First-principles data

According to r2SCAN+rVV10, the ligand transfer F* + AlCl(CH3)2 → Cl* + AlF(CH3)2, which hands Cl to a top Ga atom (originally bonded to 3 F and 2 O) on fluorinated β-Ga2O3(010), with 11.6 F per nm² (1.37 nm² cell) (remark: the ligand ends on another atom; the surface is metastable, as it has a lower form) has a Cl-Ga distance in the product between the atoms that were meant to bond of 3.58 Å.